DFT results

MgS [Pmmn], neutral S interstitial, 72-atom cell, S-rich | HSE06 (remark: doubtful: it includes the strain energy of another functional's geometry) | E$_f$ 0.63 eV
Y5ScPt6 [C2/m], neutral Y vacancy (next to 8 Pt, 2 Sc and 4 Y), 24-atom cell, from the pure elements | OFR2 (remark: doubtful: it includes the strain energy of another functional's geometry) | E$_f$ 2.12 eV